crystal & symmetry & functional & energy of Mn²⁺'s emission from r2SCAN+U [eV] \\
\hline
CaGa₂O₄ & Pna2₁ & r2SCAN+U, scaled to measurement & 2.19 \\